Calculated properties

1. amorphous InGaZnO4 (cooled at 3 K/ps), O atom (bonded to 2 In, 1 Ga and 1 Zn; 3.68 Å from the defect) at an O vacancy (charge 0; the missing O was bonded to 1 In, 1 Ga and 2 Zn; nearest metals Ga at 1.6 Å, Zn at 1.9 Å, Zn at 2.5 Å, In at 2.5 Å and Ga at 3.5 Å): HSE06 on r2SCAN geometries (remark: such values missed their lab check; a learned potential made the glass) NQCC C_Q for ¹⁷O -3.31 MHz
2. amorphous In$_2$O$_3$, O atom (bonded to 4 In; 2.76 Å from the defect) at interstitial H (charge -1; as a hydroxyl; nearest metals In at 2.4 Å, In at 2.5 Å, In at 2.6 Å, In at 2.8 Å and In at 3.1 Å): r2SCAN (remark: such values missed their lab check; a learned potential made the glass; the structure isn't a minimum in HSE06; metals trap two of the electrons, and in HSE06 such forms are almost never as stable as charge +1; includes a lasting rearrangement of the glass) NQCC C_Q for ¹⁷O 5.65 MHz, η (EFG) 0.66